Simulation summary

CaK2Se2 (P-3m1) was studied in DFT-r2SCAN (remark: doubtful), where its directionally averaged hole effective mass (harmonic mean) equals 2.563 m0.
Au2Ta (Immm, #71) was studied in PET-OMat-S (machine-learned potential), where its G_VRH equals 50.15 GPa, its polycrystalline Young's modulus (Hill) equals 138.1 GPa, its νH equals 0.377, its polycrystalline longitudinal elastic wave velocity vl equals 3.736 km s⁻¹, its polycrystalline transverse sound velocity equals 1.659 km s⁻¹ and its θD^el equals 214.8 K.